DFT results

| crystal | symmetry | case | method | maximum host-atom displacement [angstrom] |
|---|---|---|---|---|
| Pt3YP | I4mm, No. 107 | neutral yttrium antisite on the platinum site (Y_Pt) (12-fold site), simulation box of 25 atoms | DFT (r2SCAN) | 0.179 |